{"compound": "monoclinic V3SnNa2O8", "space_group": "Cc, #9", "method": "PBE+U", "cell length a [Å]": 6.117, "b-axis length [Å]": 10.86, "lattice parameter c [Å]": 10.16, "β (conventional cell) [°]": 90.30}
{"compound": "HgTiNSb", "space_group": "P3m1", "method": "DFT (PBE)", "cell length a [Å]": 4.356, "lattice parameter c [Å]": 5.954, "density [g cm⁻³]": 6.522, "mean nearest-neighbour distance [Å]": 2.192, "minimum first-shell coordination distance d_min of Sb [Å]": 2.756, "longest Sb bond length in the first coordination shell [Å]": 3.134}
{"compound": "tetragonal Hf2PbBaO6", "space_group": "P4/mmm, #123", "system": "-4.5% (001) biaxial strain", "method": "DFT (PBEsol)", "cell length a [Å]": 3.946, "lattice parameter c [Å]": 8.477, "density [g cm⁻³]": 10.03, "mean nearest-neighbour distance [Å]": 2.166, "minimum first-shell coordination distance d_min of Hf [Å]": 1.973, "longest Hf bond length in the first coordination shell [Å]": 2.143}
{"compound": "tetragonal MoRuHfN3", "space_group": "I4mm, #107", "system": "external pressure of 16 GPa", "method": "DFT (PBEsol)", "cell length a [Å]": 3.049, "lattice parameter c [Å]": 12.77, "density [g cm⁻³]": 11.68, "mean nearest-neighbour distance [Å]": 2.068, "minimum first-shell coordination distance d_min of Mo [Å]": 1.974, "longest Mo bond length in the first coordination shell [Å]": 1.974}